Crystal; Space group; Functional; Result
NaVSi₂O₆ pyroxene; -; DFT-r2SCAN; largest local magnetic moment (spin contribution) 1.840 μ_B
LiCuSb; P6₃mc, hexagonal; PET-OMAD-S (machine-learned potential); elastic stiffness coefficient c44 18.44 GPa